{"compound": "CH3CH2CH2CH3 adsorbed on Co/Si-terminated CoSi2(110)", "method": "optB88-vdW//rev-vdW-DF2", "remark": "the same calculation in rev-vdW-DF2 missed its lab check", "adsorption energy E_ads (negative = bound) [eV]": -0.54, "formation energy (reference species: CH4(g), H2(g)) [eV]": 1.42}
{"compound": "hydroxylated wurtzite ZnO(0001) surface with 5.6 OH per nm² in bridge sites", "system": "Cl atom (in Cl4Ta; bonded to Ta; Cl-Ta 2.33 Å; one of 2 alike) of reacted TaCl5 (split into Cl4Ta (on O and Zn) and Cl (on Zn)), adsorbed at a surface density of 0.92 × 10¹⁴ per cm²", "method": "HSE06 ΔSCF on r2SCAN+rVV10 geometries", "remark": "its lab check passed, but had no case like this; the slab has an unscreened polarization field; the slab's own field lowers the top's lines by roughly 0.2 eV against the substrate's; other products may be lower", "Cl 2p3/2 BE (vs. E_vac of the adsorbate-free surface, one-point calibration to experiment) [eV]": 201.90}
{"compound": "CH3OH* → CH3O* + H* on Ru(10-15) precovered with 1.2 dmbd nm⁻²", "system": "1.69 nm² cell, dmbd: 2,3-dimethylbutadiene", "method": "harmonic transition-state theory on r2SCAN+rVV10//rev-vdW-DF2", "remark": "the same calculation in rev-vdW-DF2 missed its lab check on clean surfaces' barriers; any barrier to entering the layer is left out", "log10(reaction probability per collision from the gas) at 300 °C, site blocking by the layer ignored": 0.0}
{"compound": "In-Ga-O in the amorphous phase (In:Ga at. ratio 3:1)", "system": "H atom (neighbours Ga at 1.68 Å (which has 4 O), In at 1.88 Å (4 O); nearest O at 2.43 and 2.44 Å) at an O vacancy with one H 3.4 Å away (charge 0; as H on metal; the missing O was bonded to 2 In and 1 Ga; the metals nearest to the vacant site are In at 2.0 Å, In at 2.1 Å, In at 3.4 Å, In at 3.5 Å and In at 3.7 Å)", "method": "r2SCAN", "remark": "a learned potential made the glass; this form is never the stable one in HSE06", "s-orbital spin population in the atom's PAW sphere [electrons]": 0.003}
{"compound": "a bilayer of boron phosphide on MoSSe (S-Mo-Se from the bottom) in AbA Ab stacking", "system": "sites lettered from the bottom, anions in capitals, strained to a common lattice", "method": "HSE06-D3(BJ) on r2SCAN+rVV10 geometries", "remark": "not checked against measurements", "electrostatic potential jump from the vacuum below to the vacuum above [mV]": 860.6}
{"compound": "LaCl3 in its bulk form", "space_group": "P63/m", "system": "etch reaction LaCl3(s) + 3 HI(g) → LaI3(g) + 3 HCl(g)", "method": "r2SCAN+rVV10", "energy of the overall reaction per atom removed [eV]": 3.56}
{"compound": "t-phase HfO2 (P42/nmc) with 6.25% Sc (cation-site basis) and 1.56% compensating O vacancies (O-site basis)", "system": "lattice-matched to the polar phase's (111) plane under +3% biaxial strain, own minimum-energy orientation, cation disorder from a single Hf30Sc2O63 SQS", "method": "HSE06 on r2SCAN+rVV10 geometries", "remark": "the same calculation in r2SCAN+rVV10 missed its lab check; the tetragonal cell is distorted, and is tetragonal only on average", "relative energy with respect to the ferroelectric Pca2_1 film [meV per formula unit]": 5.6}
{"compound": "aqueous [Sn(C6H4O2)2]²⁻ ion", "system": "distorted seesaw, singlet, ligand bound by 4 phenolic O; ligand, in any protonation state: catecholate", "method": "B3LYP-D4/C-PCM with no outer waters", "shortest bond length from Sn to the ligand's phenolic O [Å]": 2.180, "longest bond length from Sn to the ligand's phenolic O [Å]": 2.305}